| Formula | Space group | Functional | Wavenumber of the lowest-lying optical phonon at the Brillouin zone centre (negative if imaginary) [cm⁻¹] |
|---|---|---|---|
| Mo3W2Nb | Cmmm, orthorhombic | PBEsol | 148.0 |
| PdCo2Fe2 | I4/mmm, tetragonal | r2SCAN | 137.5 |
| Cd5S2SeTe2 | Cm, monoclinic | PBEsol | 31.95 |
| Sc5SbSe5 | C2/m, monoclinic | PBEsol | 70.91 |
| Mo5Ta | P-3m1, trigonal | EAM (force field) | 141.8 |
| MnFe2Co | Pmm2 | PET-OMat-S (machine-learned potential) | 104.1 |
| BaMg2AgSi | I4mm | PET-OMat-S (machine-learned potential) | 85.80 |
| CoRuMnV | F-43m, cubic | PET-OMat-S (machine-learned potential) | 200.7 |
| CoNbTi2 | P4/mmm, tetragonal | PET-OMat-S (machine-learned potential) | 138.2 |
| AcBr2I | Cmcm | PBEsol | 40.99 |
| AlZn2Au4Mg | R-3m, rhombohedral | PBEsol | 40.76 |
| Zn2AuZr | F-43m, cubic | PET-OMat-S (machine-learned potential) | 110.8 |
| Ge5Si | P21, monoclinic | PET-OMAD-S (machine-learned potential) | 34.96 |
| LuFrSe2 | R-3m, rhombohedral | PET-MAD-S 1.6+D3(BJ) (machine-learned potential) | 34.98 |
| CdCu2GeS3Te | Cm, monoclinic | PET-OMAD-S+D3(BJ) (machine-learned potential) | 43.71 |
| KPdH | Cmcm | MACE-MPA-0 (machine-learned potential) | 37.31 |
| PtRu4Sc5 | P4/mmm, tetragonal | PBEsol | 47.99 |
| ZnCo2ScGe2 | P-3m1, trigonal | PBEsol | 134.2 |
| InTi3N | C2/m, monoclinic | PBEsol | 113.4 |
| NiNbGe | I4/mmm, tetragonal | PET-OMat-S (machine-learned potential) | 117.2 |
| AlIn2N2As | Imm2, orthorhombic | PBEsol | 100.1 |
| Mn3Ti2Si | P63/mmc, hexagonal | PET-OMat-S (machine-learned potential) | 143.0 |
| SnCsSb | P63mc, hexagonal | PBEsol | 32.50 |
| Pb2CdSnTe4 | P4mm | PBEsol | -25.91 |
| TaTi2Ge6 | C222, orthorhombic | PBEsol | 91.23 |
| AgBa2 | P-3m1, trigonal | PBEsol | 56.77 |
| HgCd2Se2Te | Cm, monoclinic | PET-OMat-S (machine-learned potential) | 25.11 |
| IrCoLaGe2 | I-4m2, tetragonal | PBEsol | 112.0 |
| Al2InSc2N5 | Imm2, orthorhombic | MACE-MPA-0 (machine-learned potential) | -181.9 |
| VTiN | P3m1, trigonal | PET-OMat-S (machine-learned potential) | 191.9 |
| Pt2HfS3Se3 | Cm, monoclinic | MACE-MPA-0+D3(BJ) (machine-learned potential) | 37.15 |
| Sn3Sb2As | I4/mmm | PBEsol | -44.01 |